Computed values

hexagonal Ga2Pt4ScTa (space group P-6m2), at the lattice parameters of ScTaNi4Ga2 | DFT (PBEsol) | density of states N(E) averaged over approximately E_F ± 0.2 eV: 0.365 states/eV per atom
In3Te2 (space group R-3m) | DFT (PBEsol) | density of states N(E) averaged over approximately E_F ± 0.2 eV: 0.339 states/eV per atom
delta-AuSn | PBEsol+D3(BJ)+SOC | density of states N(E) averaged over approximately E_F ± 0.2 eV: 0.347 states/eV per atom | average Fermi velocity: 10.73 10⁵ m/s
rhombohedral ordered Ge0.125Si0.875 (space group R-3m), (0001) biaxial strain, ε_∥ = +2.4%, ε_⊥ = 0 | hybrid DFT (HSE06) | density of states N(E) averaged over approximately E_F ± 0.2 eV: 0.385 states/eV per atom | strain energy: 13.23 meV/atom | ⟨σ_∥⟩ (tension positive): 3.769 GPa